Compound  Space group  Functional  Film's extinction coefficient k at 248 nm  Film's refractive index n at 248 nm
GdSn6V6  P6/mmm, #191  r²SCAN, with independent particles  2.83  2.36
B20 CoSi  P2_13, #198  r²SCAN, with independent particles  1.84  3.31
CuGe2Hf  P4/nmm, #129  r²SCAN, with independent particles  2.70  2.21
trirutile Cr2O6Te  -  r²SCAN with the gap of HSE06, with independent particles  0.35  2.45
CuMgO2  C2/m, #12  r²SCAN with the gap of HSE06, with independent particles  0.41  2.13
Ag2BaSn2  I4/mmm, #139  r²SCAN, with independent particles  2.09  1.55
Fe2MnO4  Imma, #74  r²SCAN+U with the gap of HSE06, with independent particles  1.04  2.45
Ni4As3Se5  R3  r²SCAN+rVV10, with independent particles  2.23  1.83
Au3Pd2Y3  P-62m, #189  r²SCAN, with independent particles  1.82  1.86
paramelaconite (Cu4O3)  -  r²SCAN with the gap of HSE06, with independent particles  0.95  2.42
alpha-Fe  -  r²SCAN, with independent particles  2.60  1.11
Na4Ni5O10  P-1  r²SCAN+U with the gap of HSE06, with independent particles  1.48  2.10